Computed values

With PBEsol, we obtain for a random distribution of Co on the Ni sublattice of nickel silicide NiSi$_{2}$ (space group Fm$\bar{3}$m) (12.1 defects per 100 lattice sites, i.e. 36% of the Ni sublattice) a shortest Co–Co distance of 3.76 Å, a minimum Co–Ni nearest-neighbor distance of 3.75 Å, a minimum Co–Si nearest-neighbor distance of 2.27 Å, a shortest Ni–Ni distance of 3.74 Å, a minimum Ni–Si nearest-neighbor distance of 2.28 Å and a shortest Si–Si distance of 2.61 Å.